Compound  Case  Theory  Remark  Result
bare (010)-oriented β-Ga$_{2}$O$_{3}$ surface  B atom (in B2H5; bonded to 4 H and B) of reacted B2H6 (split into B2H5 (on O) and H (on Ga)), adsorbate coverage of 0.73 per nm²  r2SCAN ΔSCF on r2SCAN+rVV10 geometries  its lab check passed, but had no case like this; the surface is metastable, as it has a lower form; other products may be lower  BE(B 1s) relative to E$_{vac}$ of the surface prior to adsorption (single-line experimental calibration) 195.44 eV
bare Co(0001) surface  B atom (in B2H5; bonded to 3 H and B, and to 3 Co of the surface) of the adsorbed product of the step B2H6 → H* + B2H5* (B2H6 dissociates at its B-H bond), adsorbate coverage of 1.19 per nm²  r2SCAN ΔSCF on r2SCAN+rVV10 geometries  its lab check passed, but had no case like this; the product may have lower forms  E$_{B}$(B 1s) (E$_{F}$ = 0, calibrated to one experimental line) 189.49 eV
TiN(111) with a complete NH monolayer at the would-be N positions  B atom (bonded to 3 Cl, and to N of the surface) of intact adsorbed BCl3, adsorbate coverage of 1.08 per nm²  RPBE ΔSCF on r2SCAN+rVV10 geometries  its lab check passed, but had no case like this; an idealized termination  E$_{B}$(B 1s) (E$_{F}$ = 0, calibrated to one experimental line) 192.58 eV
(111)-oriented CoSi$_{2}$ with a bare surface ending in the atomic planes Si, Co, Si  B atom (bonded to 3 H, and to Si and Co of the surface) of intact adsorbed BH3, adsorbate coverage of 0.91 per nm²  RPBE ΔSCF on r2SCAN+rVV10 geometries  its lab check passed, but had no case like this  E$_{B}$(B 1s) (E$_{F}$ = 0, calibrated to one experimental line) 187.60 eV